Within r2SCAN meta-GGA, monoclinic PbSnSSe(010) (space group Cm) (6.3 Å film) is found to have a surface energy σ of 0.4 J m⁻².
trigonal LaNiO6I(11-20) (space group P312) (7.8 Å film) was studied in r²SCAN+rVV10 (remark: doubtful: it includes the strain energy of another functional's geometry), where its surface energy σ equals 1.4 J m⁻².
The (0001) surface of hexagonal YH3O3 (space group P63/m) (8.7 Å film) was studied in vdW-DF3-opt1 (remark: doubtful: it includes the strain energy of another functional's geometry), where its surface energy σ equals 0.9 J m⁻².
cubic Sr2Ir(110) (space group Fm-3m) (7.6 Å film) was studied in GGA-PBEsol, where its surface energy σ equals 0.7 J m⁻².
The (001) surface of HfZrSn (space group P4/nmm) (7.9 Å film) was studied in HSE03 (remark: doubtful: it includes the strain energy of another functional's geometry), where its surface energy σ equals 1.1 J m⁻².
Within MACE-MPA-0 (machine-learned potential), monoclinic RuCoNi(100) (space group C2/m) (5.2 Å film) is found to have a surface energy σ of 2.5 J m⁻².
Within r2SCAN meta-GGA, the (10-10) surface of ScZr8 (space group P6/mmm) (22.3 Å film) is found to have a surface energy σ of 2.0 J m⁻².
monoclinic Sr2SbSnP(010) (space group P21/m) (17.6 Å film) was studied in PET-OMat-S (machine-learned potential), where its surface energy σ equals 0.5 J m⁻².
monoclinic Y2ScIn3Se6(010) (space group C2/m) (6.0 Å film) was studied in MS1 (remark: doubtful: it includes the strain energy of another functional's geometry), where its surface energy σ equals 0.7 J m⁻².
rhombohedral Fe2CoNi(11-20) (space group R3m) (3.7 Å film) was studied in DFT-LDA (remark: doubtful: it includes the strain energy of another functional's geometry), where its surface energy σ equals 3.3 J m⁻².
cubic Li2S(110) (16.1 Å film) was studied in LDA (VWN) (remark: doubtful: it includes the strain energy of another functional's geometry), where its surface energy σ equals 0.6 J m⁻².
monoclinic Ba2PtPd(010) (space group P21/m) (4.6 Å film) was studied in PET-OMat-S (machine-learned potential), where its surface energy σ equals 0.4 J m⁻².
tetragonal MnFe4Ni5(101) (space group P4/m) (8.9 Å film) was studied in MACE-MPA-0 (machine-learned potential), where its surface energy σ equals 2.7 J m⁻².
rhombohedral Cr2ZnC(11-20) (space group R-3m) (7.0 Å film) was studied in MACE-MPA-0 (machine-learned potential), where its surface energy σ equals 2.3 J m⁻².
Within PET-OMat-S (machine-learned potential), monoclinic Ba3Ga4Si2(110) (space group C2/m) (16.2 Å film) is found to have a surface energy σ of 0.7 J m⁻².
L12 TiIr3(111) (space group Pm-3m) (11.1 Å film) was studied in r2SCAN meta-GGA, where its surface energy σ equals 2.7 J m⁻².
trigonal Li2ZrF6(11-20) (5.0 Å film) was studied in GGA-PBEsol, where its surface energy σ equals 0.4 J m⁻².
Within N12, tetragonal Pt7AlGe2(100) (space group I4/mmm) (6.0 Å film) (remark: doubtful: it includes the strain energy of another functional's geometry) is found to have a surface energy σ of 1.6 J m⁻².
Within WC, tetragonal VRh8(110) (space group I4/mmm) (11.3 Å film) (remark: doubtful: it includes the strain energy of another functional's geometry) is found to have a surface energy σ of 2.7 J m⁻².
Within r2SCAN meta-GGA, monoclinic NbW2Mo8(100) (space group C2/m) (5.6 Å film) is found to have a surface energy σ of 3.8 J m⁻².
Within r2SCAN meta-GGA, the (11-20) surface of BaRhZn2 (space group R3m) (8.7 Å film) is found to have a surface energy σ of 0.8 J m⁻².
cubic MoCoGa(110) (space group F-43m) (7.9 Å film) was studied in mBEEF (remark: doubtful: it includes the strain energy of another functional's geometry), where its surface energy σ equals 2.6 J m⁻².
Within GGA-PBEsol, tetragonal Ni3Ge(100) (space group I4/mmm) (9.0 Å film) is found to have a surface energy σ of 2.1 J m⁻².
Within HSE06 hybrid DFT, monoclinic Ba2In3Bi2(100) (space group C2/m) (11.5 Å film) (remark: doubtful: it includes the strain energy of another functional's geometry) is found to have a surface energy σ of 0.4 J m⁻².
Within GGA-PBEsol, the (100) surface of V3C (space group Pmmn) (10.4 Å film) is found to have a surface energy σ of 2.9 J m⁻².
orthorhombic Cu2HgSiS2Se2(110) (space group Fmm2) (11.1 Å film) was studied in PBEsol+D3(BJ) (remark: doubtful: it includes the strain energy of another functional's geometry), where its surface energy σ equals 0.9 J m⁻².
Within GGA-PBEsol, monoclinic HgZn2S3(110) (space group P21) (7.6 Å film) is found to have a surface energy σ of 0.3 J m⁻².
Within GGA-PBEsol, the (11-20) surface of AlB2-type HfB2 (space group P6/mmm) (9.4 Å film) is found to have a surface energy σ of 4.0 J m⁻².
Within r2SCAN meta-GGA, hexagonal ZrCrGe(10-10) (space group P-62m) (5.8 Å film) (remark: doubtful: it includes the strain energy of another functional's geometry) is found to have a surface energy σ of 2.2 J m⁻².
Within EAM (force field), the (110) surface of Ta2AuAl (space group P4mm) (6.0 Å film) is found to have a surface energy σ of 1.4 J m⁻².
orthorhombic La3AuAg3(100) (space group Imm2) (9.3 Å film) was studied in r2SCAN meta-GGA, where its surface energy σ equals 0.9 J m⁻².
monoclinic Hg2InSe(010) (space group C2/m) (10.2 Å film) was studied in HSEsol (remark: doubtful: it includes the strain energy of another functional's geometry), where its surface energy σ equals 0.3 J m⁻².